| formula | symmetry | case | functional | result | expt. |
|---|---|---|---|---|---|
| CuIn3P2Te2 | P-4m2 | - | the study of doping limits (r²SCAN, against HSE06's band edges) | n-type dopability limit below the conduction-band minimum (CBM) -0.051 eV; p-type doping limit above the VBM 0.09 eV | - |
| La2Si3O9 | C2/c | - | HSE06 hybrid DFT | E$_{f}$ -3.20 eV per atom | - |
| hexagonal BCeCo$_{4}$ | P6/mmm, no. 191 | - | r2SCAN meta-GGA | maximum on-site magnetic moment 1.90 Bohr magnetons; magnetic polarization J 0.51 T; spin polarization ratio at the Fermi energy (absolute value) 58 % | saturation moment per atom 0.183 μB (BCeCo4 type, 4.2 K) |
| Hg2CdTe2S | Cmc21 | interstitial Cd | the study of a defect (r²SCAN+rVV10, against HSE06's band edges) | E$_{f}$(defect) at E$_{F}$ = (E$_{V}$ + E$_{C}$)/2 for the most favorable chemical potentials 0.71 eV; formation energy of the interstitial with the Fermi level at midgap, referenced to the pure element 0.00 eV | - |
| orthorhombic NiSi$_{2}$Th$_{3}$ | Pnma, no. 62 | - | r2SCAN meta-GGA | volume 23.5 A^3/atom | - |
| tetragonal Bi$_{2}$CaRh | P4/nmm, no. 129 | - | r²SCAN+rVV10 | bulk modulus B 54 GPa | - |
| LiHf2Al5 | Pbam | - | r2SCAN meta-GGA | average vacancy-set energy 1.64 eV | - |
| monoclinic Cd$_{2}$Mg$_{2}$SeTe$_{3}$ | Cm, no. 8 | - | r²SCAN+rVV10 | crystal density 4.76 g/cm3; energy above the lowest-energy combination of other phases 34 meV/atom; cohesive energy (E$_{coh}$) 2.91 eV per atom | - |
| tetragonal Ni$_{2}$Pd | I4/mmm, no. 139 | - | r2SCAN meta-GGA | Wulff shape elongation 1; flatness of the crystal's equilibrium form 1.04; area-weighted mean surface energy from the Wulff construction 1.819 J m-2; E$_{f}$ of a 5 nm nanoparticle 0.214 eV per atom; equilibrium morphology sphericity 0.93 | - |
| cubic Ge$_{3}$O$_{12}$Sr$_{3}$Y$_{2}$ | Ia$\bar{3}$d, no. 230 | - | the study of doping limits (r²SCAN, against HSE06's band edges) | n-type dopability limit below the conduction-band minimum (CBM) 0.08 eV; p-type doping limit above the VBM 1.72 eV | - |
| Al$_{2}$MgO$_{4}$ spinel | Fd$\bar{3}$m, no. 227 | - | r2SCAN meta-GGA | theoretical bandgap 6.22 eV | - |
| rhombohedral F$_{6}$MgPb | R$\bar{3}$, no. 148 | - | HSE06 hybrid DFT | theoretical bandgap 5.44 eV | - |
| tetragonal Fe$_{2}$LiP$_{2}$ | I4/mmm, no. 139 | - | r2SCAN meta-GGA | volume 12.6 A^3/atom | - |
| triclinic AgCuS$_{3}$SiTeZn | P1, no. 1 | - | r2SCAN meta-GGA | crystal density 4.77 g/cm3; energy above the lowest-energy combination of other phases 63 meV/atom; cohesive energy (E$_{coh}$) 3.51 eV per atom | - |
| tetragonal AgGaMgTe$_{3}$ | I$\bar{4}$2d, no. 122 | - | r2SCAN meta-GGA | volume 31.7 A^3/atom | - |
| tetragonal Ge$_{7}$Ni$_{4}$Ti$_{4}$ | I4/mmm, no. 139 | - | r2SCAN meta-GGA | crystal density 7.41 g/cm3; energy above the lowest-energy combination of other phases 83 meV/atom; cohesive energy (E$_{coh}$) 4.82 eV per atom; Fermi-level density of states 0.54 per eV per atom | - |